Relaxed structures from a DFT study of a Ga vacancy near the interface of Al2O3 on In0.5Ga0.5As(110)

They can include metastable forms and reference structures, such as a clean host or a free molecule. Learned potentials proposed many of the starting structures, and made any amorphous part.

A periodic cell (Al60As54Ga29H4In24O90, charge -1), relaxed in r2SCAN:
261
Lattice="11.849 0 0 0 12.4576 0 0.4713 -0.3127 30.4117" pbc="T T T"
As 1.672 4.137 0.129
As 1.635 8.248 0.181
As 7.364 8.275 0.194
As 1.645 -0.003 0.298
As 7.807 4.157 0.441
Ga 3.106 6.207 0.482
Ga 9.068 1.916 0.662
Ga 8.894 6.461 0.685
Ga 8.941 10.041 0.746
Ga 2.74 10.314 0.816
As 7.723 12.291 0.806
Ga 2.78 2.108 0.868
H 8.532 12.317 2.088
In 0.244 4.138 2.353
In 0.281 8.227 2.443
In 6.118 4.177 2.527
In 6.055 8.23 2.486
In 0.183 12.375 2.496
As 10.501 2.046 2.611
As 4.463 2.124 2.634
As 4.433 6.179 2.583
As 10.443 6.207 2.57
As 4.395 10.279 2.617
As 10.456 10.256 2.651
In 5.861 12.404 2.74
As 1.691 4.117 4.589
As 7.683 4.098 4.622
As 1.747 8.219 4.631
As 7.637 8.255 4.594
As 1.706 -0.042 4.65
As 7.621 -0.03 4.691
Ga 9.103 2.025 4.697
Ga 3.077 2.051 4.716
Ga 3.132 6.134 4.67
Ga 9.034 6.185 4.662
Ga 3.056 10.318 4.708
Ga 8.997 10.338 4.678
In 11.888 3.993 6.65
In 11.882 0.07 6.697
As 4.476 6.138 6.743
As 10.387 6.18 6.729
In 6.043 8.236 6.694
In 11.947 8.27 6.672
As 4.461 10.346 6.722
As 10.364 10.37 6.728
As 4.479 2.021 6.767
In 6.147 4.061 6.771
In 6.131 -0.065 6.88
As 10.17 2.057 6.885
As 1.67 -0.017 8.771
As 7.818 0.123 8.839
Ga 3.068 2.046 8.822
As 7.781 4.023 8.828
As 1.644 4.089 8.77
Ga 3.041 6.133 8.762
Ga 9 6.145 8.806
As 1.698 8.254 8.754
As 7.644 8.251 8.766
Ga 3.051 10.334 8.752
Ga 8.918 10.389 8.767
As 10.158 2.081 10.729
In 6.115 -0.053 10.794
In 11.87 0.066 10.828
In 6.112 4.067 10.848
As 4.46 6.153 10.788
In 6.036 8.239 10.828
In 11.955 8.289 10.845
As 4.462 10.347 10.774
As 10.34 10.373 10.811
As 4.462 2.018 10.892
In 11.897 4.004 10.893
As 10.389 6.19 10.881
Ga 3.106 6.154 12.846
Ga 3.136 10.334 12.826
Ga 8.904 10.382 12.823
As 1.72 -0.064 12.873
Ga 9.05 2.038 12.911
As 1.751 4.088 12.924
Ga 8.984 6.173 12.931
As 7.604 8.248 12.935
As 1.754 8.261 12.884
As 7.581 0.017 12.99
Ga 3.116 2 12.986
As 7.607 4.108 13.018
In 11.854 -0.106 14.842
As 10.261 10.296 14.839
In 11.946 8.328 14.926
As 4.551 10.416 14.851
As 10.456 2.053 14.977
In 12.049 4.1 15.027
As 4.364 6.176 14.967
As 10.429 6.175 14.981
In 5.987 8.234 15.014
As 4.444 2 15.144
In 5.989 4.093 15.107
In 6.245 0.001 15.277
Ga 2.606 6.465 16.681
Ga 3.02 10.329 16.73
As 1.591 -0.084 16.925
Ga 8.924 10.279 16.907
Ga 2.797 2.029 17.008
As 7.906 3.85 16.981
Ga 9.014 6.037 16.987
As 1.379 8.499 17.143
As 7.562 8.075 17.154
Ga 9.57 1.799 17.271
As 1.498 4.266 17.324
As 7.805 -0.008 17.435
H 3.989 10.453 17.979
H 7.188 3.978 18.313
O 3.585 6.633 18.321
O 10.328 9.976 18.28
O 10.8 2.8 18.454
O 3.401 1.435 18.902
O 9.974 5.531 18.858
O 10.458 0.464 19.06
O 4.971 4.05 19.133
Al 11.331 4.414 19.075
Al 10.983 11.329 19.197
Al 2.102 0.132 19.284
Al 3.774 5.267 19.388
Al 3.859 7.832 19.576
Al 7.037 8.427 19.602
O 5.157 9.012 19.574
Al 9.736 9.088 19.715
O 8.044 9.857 19.679
O 0.789 11.165 19.734
O 8.76 7.646 19.875
Al 11.162 1.804 19.96
Al 4.02 2.667 19.993
O 6.265 11.548 20.068
O 2.773 4.064 20.24
O 1.105 1.348 20.276
Al 9 6.012 20.251
Al 4.851 10.599 20.323
O 3.197 11.269 20.254
O 5.934 2.284 20.412
Al 6.24 4.002 20.382
O 0.719 5.696 20.424
O 2.299 8.355 20.356
O 7.344 5.374 20.537
O 4.511 6.479 20.521
Al 1.884 10.096 20.538
O 10.949 3.595 20.739
O 11.285 8.526 20.664
Al 6.313 0.659 20.755
O 10.064 10.724 20.761
Al 8.101 11.183 20.757
Al 0.789 7.385 20.902
O 8.043 0.509 21.112
O 6.688 7.931 21.382
Al 1.656 4.599 21.499
Al 5.931 6.304 21.601
O 10.67 1.183 21.699
O 3.548 2.129 21.683
Al 1.856 1.769 21.803
O 5.442 4.48 21.914
O 9.825 5.916 21.876
Al 11.174 9.936 21.969
O 5.245 0.398 22.081
O 4.972 10.169 22.101
Al 9.009 1.391 22.234
Al 10.216 4.183 22.245
O 1.184 9.951 22.156
O 7.756 10.465 22.389
O 1.138 3.184 22.535
Al 6.45 9.237 22.539
O 8.745 3.126 22.609
O 2.619 5.423 22.725
O 0.567 7.071 22.719
O 1.416 0.482 22.969
Al 4.823 1.957 23.001
Al 10.625 7.137 23.006
Al 11.468 0.406 23.066
O 5.194 6.577 23.173
O 10.413 8.865 23.175
Al 4.756 11.589 23.237
Al 4.32 5.011 23.337
O 11.031 11.226 23.296
O 8.935 0.419 23.716
O 11.129 4.371 23.734
Al 1.963 9.65 23.717
O 2.891 8.167 23.826
O 6.451 1.95 23.895
Al 1.96 6.607 23.921
Al 7.954 11.363 23.942
Al 7.597 3.285 24.111
O 4.275 3.402 24.054
O 3.207 10.878 24.14
O 4.09 0.717 24.164
O 6.134 8.722 24.176
O 6.257 11.668 24.189
Al 0.468 2.979 24.317
O 11.182 1.54 24.381
Al 4.526 7.636 24.404
Al 2.346 0.549 24.497
O 6.934 4.746 24.649
O 10.127 6.702 24.631
Al 10.712 10.02 24.594
O 3.594 6.015 24.914
O 0.692 9.661 24.91
O 2.064 2.223 24.968
O 8.857 10.251 24.954
Al 9.5 1.259 25.237
Al 6.002 0.644 25.282
Al 11.234 5.323 25.276
O 8.821 2.904 25.351
O 0.905 6.388 25.398
Al 3.694 2.779 25.591
O 12.095 3.829 25.875
Al 6.553 8.505 25.896
O 2.051 -0.216 26.049
O 7.722 0.454 25.968
Al 3.328 11.018 25.981
O 7.525 7.008 26.07
O 4.82 8.169 26.125
Al 9.275 7.026 26.165
O 5.025 1.799 26.341
Al 6.855 5.304 26.282
O 4.938 11.463 26.306
O 10.77 10.314 26.363
Al 3.778 5.601 26.646
O 2.991 3.978 26.749
O 10.195 5.637 26.77
O 2.522 9.698 26.824
Al 0.652 9.939 26.768
Al 8.983 10.092 26.785
O 10.086 1.404 26.885
O 7.136 9.814 26.922
O 5.374 5.427 27.068
Al 1.18 6.814 27.148
Al 8.988 3.044 27.156
Al 1.323 3.661 27.284
O 9.451 8.366 27.29
O 2.899 6.954 27.435
O 7.738 4.307 27.48
Al 3.738 8.556 27.524
O 12.145 8.272 27.582
Al 7.929 0.336 27.736
Al 5.761 10.732 27.695
Al 1.762 0.302 27.846
O 0.947 1.958 27.825
O 0.738 5.271 27.957
O 0.499 11.437 27.961
O 9.079 11.456 27.98
Al 4.971 1.214 28.091
O 3.407 0.544 28.229
Al 11.088 1.841 28.249
O 6.287 -0.125 28.301
O 8.039 1.99 28.273
O 10.409 3.494 28.315
Al 10.852 5.201 28.365
O 4.741 9.579 28.479
Al 10.665 8.247 28.633
Al 10.727 11.469 28.797
Al 6.957 3.326 28.863
O 5.431 2.58 29.027
O 10.511 6.602 29.357
O 10.706 0.69 29.5
O 10.588 9.805 29.496
H 4.65 5.913 29.746

A periodic cell (Al60As54Ga29H4In24O90, charge -1), relaxed in r2SCAN:
261
Lattice="11.849 0 0 0 12.4576 0 0.4713 -0.3127 30.4117" pbc="T T T"
As 1.729 4.096 0.142
As 1.689 8.216 0.185
As 7.42 8.241 0.201
As 1.7 12.425 0.302
As 7.842 4.129 0.453
Ga 3.159 6.171 0.489
Ga 9.107 1.89 0.672
Ga 8.943 6.428 0.705
Ga 8.977 10.024 0.759
Ga 2.793 10.284 0.823
Ga 2.837 2.072 0.902
As 7.768 12.266 0.899
H 8.6 12.296 2.167
In 0.317 4.078 2.376
In 0.34 8.183 2.451
In 6.108 8.189 2.486
In 0.241 12.342 2.505
As 10.547 2.007 2.615
In 6.164 4.138 2.55
As 4.488 6.143 2.586
As 10.506 6.153 2.585
As 4.454 10.233 2.621
As 10.519 10.214 2.637
As 4.527 2.072 2.671
In 5.912 12.354 2.857
As 1.824 4.025 4.587
As 1.796 8.17 4.646
As 7.678 8.22 4.597
Ga 9.054 10.306 4.643
As 1.793 12.343 4.645
Ga 9.126 1.98 4.684
As 7.721 4.052 4.655
Ga 3.177 6.089 4.668
Ga 9.059 6.155 4.654
Ga 3.139 10.265 4.72
Ga 3.218 1.933 4.799
As 7.676 12.377 4.828
In 0.142 4.017 6.588
In 0.106 0.028 6.663
In 6.096 3.929 6.749
As 4.488 6.032 6.746
As 10.423 6.134 6.716
In 6.029 8.137 6.67
In 0.128 8.242 6.679
As 4.555 10.304 6.738
As 10.4 10.343 6.689
As 10.336 2.043 6.779
As 4.665 1.741 6.885
In 6.546 12.057 7.289
Ga 8.748 10.372 8.546
As 1.7 4.074 8.724
As 7.646 8.14 8.733
As 1.709 -0.048 8.757
Ga 3.111 2.019 8.818
Ga 9.071 6.103 8.798
Ga 3.044 6.16 8.759
As 1.723 8.281 8.756
Ga 3.136 10.346 8.757
As 7.628 4.036 8.92
As 8.51 1.715 9.213
In 6.331 0.302 10.587
As 10.158 10.421 10.675
As 4.625 10.552 10.719
In 11.879 -0.036 10.782
In 11.944 4.108 10.806
As 4.412 6.266 10.809
In 6.025 8.338 10.793
In 11.882 8.368 10.771
As 4.399 2.071 10.931
As 10.376 6.21 10.896
As 10.245 2.063 10.982
In 5.954 4.169 10.951
Ga 3.206 10.427 12.747
Ga 3.022 6.241 12.821
As 1.722 8.378 12.814
Ga 8.863 10.408 12.794
As 1.698 -0.043 12.858
As 1.701 4.125 12.913
As 7.584 8.262 12.915
As 7.507 0.02 12.963
Ga 3.062 2.041 13
As 7.567 4.142 13.044
Ga 8.961 6.199 12.955
Ga 8.918 2.032 13.08
In 11.834 -0.1 14.829
As 10.226 10.32 14.809
As 4.528 10.428 14.837
As 4.309 6.215 14.94
In 11.949 8.389 14.889
As 10.447 2.068 15.018
In 12.012 4.142 15.024
As 10.424 6.226 14.98
In 5.967 8.251 14.995
As 4.407 2.034 15.149
In 5.944 4.139 15.135
In 6.185 0.021 15.274
Ga 2.58 6.494 16.674
Ga 2.999 10.345 16.717
As 1.568 -0.069 16.916
Ga 8.894 10.286 16.889
Ga 2.767 2.05 17.006
As 7.889 3.861 16.985
Ga 8.997 6.051 16.978
As 7.539 8.084 17.143
As 1.35 8.525 17.128
Ga 9.572 1.769 17.317
As 1.476 4.287 17.316
As 7.77 -0.006 17.415
H 3.979 10.469 17.957
H 7.185 4.039 18.32
O 3.562 6.646 18.314
O 10.307 9.995 18.262
O 10.79 2.819 18.463
O 3.385 1.447 18.892
O 9.962 5.543 18.859
O 10.448 0.486 19.031
O 4.955 4.062 19.122
Al 11.325 4.435 19.079
Al 10.969 11.344 19.179
Al 2.09 0.142 19.274
Al 3.757 5.277 19.378
Al 3.846 7.843 19.568
Al 7.024 8.439 19.593
O 5.143 9.025 19.565
Al 9.725 9.101 19.699
O 8.032 9.869 19.668
O 0.773 11.179 19.725
O 8.748 7.659 19.866
Al 11.159 1.819 19.96
Al 4.009 2.678 19.983
O 6.255 11.557 20.061
O 2.757 4.072 20.23
Al 8.987 6.026 20.248
O 3.184 11.278 20.243
O 1.096 1.356 20.271
O 2.284 8.365 20.342
Al 4.84 10.609 20.318
O 5.927 2.293 20.392
Al 6.228 4.012 20.368
O 0.706 5.705 20.414
O 7.331 5.386 20.533
O 4.499 6.488 20.51
Al 1.869 10.106 20.526
O 11.274 8.54 20.649
Al 6.306 0.67 20.744
O 10.951 3.606 20.744
O 10.055 10.739 20.747
Al 8.089 11.189 20.753
Al 0.776 7.395 20.894
O 8.036 0.517 21.1
O 6.674 7.94 21.371
Al 1.641 4.604 21.492
Al 5.919 6.311 21.59
O 10.661 1.182 21.684
O 3.545 2.136 21.673
Al 1.854 1.774 21.797
O 5.427 4.485 21.901
O 9.813 5.926 21.874
Al 11.162 9.944 21.958
O 5.243 0.407 22.073
O 1.175 9.957 22.146
O 4.965 10.179 22.095
Al 9.002 1.395 22.227
Al 10.207 4.193 22.244
O 7.751 10.468 22.383
O 1.135 3.187 22.53
Al 6.442 9.243 22.534
O 8.742 3.13 22.604
O 2.608 5.429 22.716
O 0.559 7.079 22.71
O 1.412 0.483 22.958
Al 4.82 1.964 22.994
Al 10.618 7.142 23.005
Al 11.464 0.41 23.053
O 5.188 6.579 23.165
O 10.405 8.871 23.166
Al 4.753 11.599 23.231
Al 4.309 5.015 23.327
O 11.024 11.23 23.288
O 8.931 0.421 23.707
O 11.126 4.377 23.728
Al 1.958 9.655 23.707
O 2.887 8.172 23.817
O 6.45 1.954 23.889
Al 1.954 6.612 23.915
Al 7.953 11.365 23.94
O 4.272 3.406 24.046
Al 7.597 3.287 24.11
O 3.199 10.887 24.13
O 4.086 0.723 24.155
O 6.132 8.723 24.17
O 6.255 11.674 24.18
Al 0.466 2.979 24.309
O 11.177 1.544 24.367
Al 4.521 7.636 24.399
Al 2.342 0.544 24.488
O 6.942 4.749 24.648
O 10.126 6.707 24.631
Al 10.71 10.023 24.59
O 3.588 6.016 24.904
O 0.689 9.663 24.901
O 2.061 2.22 24.959
O 8.857 10.254 24.95
Al 9.5 1.257 25.23
Al 6.007 0.647 25.277
O 8.821 2.901 25.348
Al 11.234 5.324 25.272
O 0.904 6.388 25.395
Al 3.694 2.773 25.581
O 12.095 3.828 25.866
Al 6.551 8.5 25.892
O 2.049 -0.218 26.042
O 7.725 0.45 25.962
Al 3.327 11.017 25.975
O 7.526 7.005 26.07
O 4.818 8.165 26.119
Al 9.277 7.023 26.167
O 5.029 1.798 26.334
Al 6.859 5.3 26.284
O 4.939 11.456 26.295
O 10.771 10.312 26.361
Al 3.778 5.596 26.635
O 2.993 3.973 26.737
O 10.198 5.634 26.768
O 2.523 9.693 26.814
Al 0.653 9.934 26.765
Al 8.984 10.088 26.785
O 10.091 1.397 26.876
O 7.137 9.81 26.915
O 5.373 5.425 27.056
Al 1.182 6.807 27.149
Al 8.99 3.039 27.154
Al 1.326 3.652 27.272
O 9.455 8.363 27.29
O 2.902 6.948 27.428
O 7.74 4.301 27.484
Al 3.737 8.552 27.52
O 12.149 8.267 27.579
Al 7.932 0.329 27.732
Al 5.761 10.729 27.687
Al 1.767 0.297 27.84
O 0.95 1.953 27.819
O 0.747 5.258 27.954
O 0.507 11.431 27.958
O 9.079 11.448 27.984
Al 4.976 1.214 28.087
O 3.413 0.54 28.212
Al 11.091 1.832 28.242
O 6.29 -0.129 28.293
O 8.049 1.98 28.273
O 10.415 3.487 28.306
Al 10.861 5.192 28.359
O 4.744 9.574 28.471
Al 10.668 8.239 28.634
Al 10.733 11.459 28.792
Al 6.974 3.316 28.876
O 5.446 2.573 29.026
O 10.536 6.591 29.354
O 10.714 0.677 29.491
O 10.601 9.798 29.491
H 4.7 5.874 29.748

A periodic cell (Al60As54Ga29H4In24O90, charge -1), relaxed in r2SCAN:
261
Lattice="11.849 0 0 0 12.4576 0 0.4713 -0.3127 30.4117" pbc="T T T"
As 1.683 4.149 0.173
As 1.674 8.259 0.202
As 7.393 8.298 0.2
As 1.667 0.028 0.336
As 7.813 4.168 0.529
Ga 3.135 6.205 0.528
Ga 9.092 1.947 0.718
Ga 8.916 6.48 0.686
Ga 8.979 10.056 0.758
Ga 2.761 10.334 0.844
As 7.765 12.312 0.827
Ga 2.803 2.138 0.922
H 8.561 12.312 2.116
In 0.262 4.152 2.397
In 0.324 8.234 2.467
In 6.085 8.23 2.496
In 0.204 12.408 2.537
As 4.475 6.168 2.626
As 10.468 6.221 2.557
As 4.441 10.289 2.62
In 5.874 -0.026 2.728
As 4.484 2.147 2.684
As 10.501 2.07 2.708
In 6.171 4.177 2.704
As 10.494 10.268 2.671
As 1.723 4.117 4.62
Ga 9.067 6.151 4.631
As 1.836 8.223 4.626
As 7.652 8.231 4.607
As 1.787 -0.007 4.653
As 7.615 -0.045 4.712
Ga 8.962 2.066 4.722
Ga 3.211 6.125 4.736
Ga 3.101 10.348 4.711
Ga 8.992 10.31 4.667
Ga 3.169 2.103 4.82
As 7.627 4.132 4.923
In 0.163 8.247 6.626
In 0.114 4.114 6.708
As 10.42 6.206 6.664
In 6.016 8.289 6.689
As 10.377 10.303 6.702
In 0.156 12.34 6.701
In 5.991 0.096 6.786
As 10.393 1.958 6.78
As 4.612 2.305 6.842
As 4.565 6.113 6.806
As 4.474 10.396 6.753
In 6.579 4.428 7.579
Ga 8.721 6.04 8.488
As 1.683 8.233 8.746
As 7.633 8.293 8.743
As 1.722 -0.087 8.78
As 7.67 -0.07 8.839
Ga 3.092 1.997 8.776
As 8.888 2.096 8.817
As 1.706 4.078 8.784
Ga 3.074 6.182 8.76
Ga 3.063 10.293 8.787
Ga 9.022 10.301 8.77
In 6.007 3.923 10.39
As 10.173 6.046 10.67
As 10.349 1.895 10.846
In 11.889 4.066 10.81
As 4.447 6.065 10.791
In 11.849 8.099 10.757
In 6.009 8.16 10.797
As 4.447 10.259 10.831
In 11.978 12.267 10.845
In 5.968 -0.062 10.905
As 4.339 1.96 10.916
As 10.32 10.241 10.85
As 7.469 3.986 12.694
Ga 8.886 6.022 12.792
Ga 3.064 6.089 12.805
As 1.669 8.148 12.805
Ga 8.842 10.268 12.838
Ga 8.873 1.945 12.898
As 1.682 4.016 12.897
As 7.559 8.131 12.917
Ga 3.09 10.217 12.896
As 7.499 -0.116 13.018
Ga 3.026 1.917 12.992
As 1.699 12.272 12.953
In 11.781 8.143 14.756
As 10.215 10.205 14.835
As 10.411 1.962 14.878
In 5.955 3.995 14.878
As 10.272 6.018 14.862
As 4.31 6.063 14.929
In 11.815 12.245 14.903
In 11.98 4.031 14.991
In 5.97 8.101 15.021
As 4.453 10.229 15.005
As 4.397 1.915 15.115
In 6.141 -0.116 15.333
Ga 2.531 6.31 16.643
Ga 2.731 9.916 16.737
As 7.817 3.841 16.829
Ga 8.941 6.013 16.945
Ga 8.932 10.236 16.925
Ga 2.794 1.934 17
As 1.044 8.167 17.04
As 1.638 12.207 16.96
Ga 9.428 1.843 17.147
As 7.545 8.053 17.168
As 1.43 4.128 17.299
As 7.797 -0.048 17.424
H 6.947 3.877 18.062
O 3.536 6.646 18.238
H 3.475 9.463 18.177
O 10.361 9.968 18.286
O 10.659 2.739 18.392
O 9.921 5.511 18.787
O 3.405 1.46 18.897
Al 11.226 4.337 18.966
O 10.443 0.416 19.103
O 4.991 4.108 19.12
Al 11.03 11.315 19.204
Al 2.115 0.142 19.301
Al 3.819 5.364 19.386
Al 3.862 7.997 19.354
Al 7.071 8.472 19.62
O 5.265 9.096 19.584
Al 9.772 9.107 19.74
O 8.088 9.895 19.687
O 0.83 11.173 19.77
Al 11.121 1.786 19.933
O 8.793 7.67 19.856
Al 4.021 2.726 19.969
O 6.313 11.605 20.088
O 1.097 1.375 20.248
O 2.81 4.138 20.213
Al 9.014 6.032 20.22
O 3.264 11.281 20.215
O 2.314 8.388 20.312
O 5.944 2.337 20.426
Al 6.242 4.058 20.386
O 4.562 6.635 20.4
Al 4.923 10.636 20.388
O 7.361 5.405 20.495
O 0.752 5.75 20.452
Al 1.949 10.114 20.552
O 10.914 3.603 20.664
O 11.309 8.549 20.691
Al 6.343 0.714 20.779
O 10.101 10.736 20.779
Al 8.15 11.231 20.76
Al 0.835 7.425 20.904
O 8.071 0.562 21.132
O 6.753 7.977 21.402
Al 1.692 4.658 21.48
Al 5.905 6.397 21.553
O 10.685 1.234 21.711
O 3.549 2.171 21.658
Al 1.851 1.816 21.773
O 9.857 5.949 21.842
O 5.422 4.582 21.878
Al 11.218 9.965 21.982
O 5.252 0.435 22.084
O 5.015 10.208 22.147
Al 10.251 4.219 22.206
O 1.234 9.983 22.167
Al 9.029 1.447 22.256
O 7.791 10.516 22.398
O 1.139 3.236 22.495
O 8.769 3.183 22.619
Al 6.503 9.272 22.565
O 2.641 5.466 22.732
O 0.597 7.129 22.733
O 1.432 0.534 22.955
Al 4.827 2 22.988
Al 10.651 7.177 22.987
Al 11.484 0.448 23.07
O 5.185 6.659 23.136
O 10.441 8.906 23.192
Al 4.343 5.075 23.337
O 11.066 11.265 23.304
Al 4.785 11.637 23.268
O 8.964 0.471 23.736
O 11.152 4.413 23.708
Al 1.99 9.693 23.738
O 6.474 2.006 23.882
Al 1.98 6.656 23.919
O 2.915 8.215 23.854
Al 7.987 11.413 23.949
O 4.299 3.451 24.03
Al 7.621 3.344 24.124
O 4.107 0.773 24.166
O 6.182 8.758 24.2
O 3.226 10.934 24.152
O 6.293 11.734 24.205
Al 0.487 3.029 24.293
O 11.206 1.587 24.384
Al 4.555 7.686 24.412
Al 2.361 0.597 24.485
O 10.138 6.732 24.613
Al 10.739 10.064 24.606
O 6.925 4.783 24.682
O 2.084 2.277 24.946
O 3.642 6.056 24.917
O 0.717 9.708 24.926
O 8.885 10.306 24.966
Al 6.047 0.72 25.282
Al 9.532 1.318 25.253
Al 11.251 5.365 25.257
O 8.843 2.962 25.369
O 0.928 6.426 25.397
Al 3.718 2.825 25.569
O 12.11 3.872 25.855
Al 6.58 8.54 25.923
O 2.063 -0.157 26.045
O 7.749 0.527 25.988
Al 3.344 11.077 25.997
O 7.549 7.04 26.092
O 4.844 8.216 26.135
Al 9.301 7.064 26.157
O 5.045 1.849 26.34
Al 6.871 5.342 26.32
O 4.959 11.5 26.313
O 10.796 10.362 26.377
O 3.015 4.02 26.734
Al 3.805 5.645 26.652
O 10.224 5.679 26.763
O 2.543 9.753 26.839
Al 0.674 9.984 26.782
Al 9.01 10.14 26.796
O 10.114 1.461 26.903
O 7.164 9.858 26.937
O 5.393 5.484 27.107
Al 1.202 6.853 27.145
Al 9.005 3.088 27.182
Al 1.342 3.702 27.254
O 9.48 8.407 27.282
O 2.92 7 27.433
O 7.754 4.345 27.522
Al 3.758 8.603 27.53
O 12.172 8.312 27.588
Al 5.782 10.774 27.702
Al 1.777 0.356 27.838
Al 7.949 0.383 27.756
O 0.965 2.013 27.827
O 0.769 5.303 27.951
O 0.522 11.49 27.975
O 9.105 11.506 27.993
Al 4.985 1.255 28.092
O 3.422 0.578 28.229
O 6.305 -0.081 28.307
Al 11.109 1.894 28.275
O 8.074 2.029 28.313
O 10.426 3.546 28.336
Al 10.883 5.245 28.358
O 4.766 9.618 28.489
Al 10.686 8.286 28.631
Al 10.751 11.517 28.816
Al 6.983 3.354 28.913
O 5.452 2.613 29.034
O 10.535 6.64 29.351
O 10.734 0.739 29.528
O 10.612 9.843 29.5
H 4.677 5.899 29.791
